Within r2SCAN+D4, Ge3Te4(10-14) surface (R-3m, #166) (remark: perhaps lowered by a distortion) is found to have a surface energy of 0.31 J/m².
Within r²SCAN, NbWB(010) surface (Cmcm, #63) is found to have a surface energy of 3.34 J/m².
FeGe2(112) surface (I4/mcm, #140) was studied in r²SCAN, where its surface energy equals 1.17 J/m².
In2SbSe(210) surface (P4/mmm, #123) was studied in r²SCAN, where its surface energy equals 0.37 J/m².
The (0001) surface of Bi3AuSe2 (P-3m1) was studied in r2SCAN+rVV10, where its surface energy equals 0.16 J/m².
skutterudite RhSb3(100) surface was studied in r2SCAN+rVV10, where its surface energy equals 1.12 J/m².
Mn3Al4(100) surface (Immm, #71) was studied in r²SCAN, where its surface energy equals 1.24 J/m².
Within r²SCAN, V6CoRh(201) surface (Pm-3, #200) is found to have a surface energy of 2.91 J/m².
Sc3Fe8Al(0001) surface (R3m, #160) was studied in r²SCAN, where its surface energy equals 1.88 J/m².
Within r²SCAN, the (201) surface of Mn2CoB2 (P4/mbm) is found to have a surface energy of 2.65 J/m².
Ba2YInTe5(021) surface (Cmc2_1, #36) was studied in r2SCAN+rVV10 (remark: perhaps lowered by a distortion), where its surface energy equals 0.54 J/m².
ScHfOs2(211) surface (Fm-3m, #225) was studied in r²SCAN, where its surface energy equals 2.80 J/m².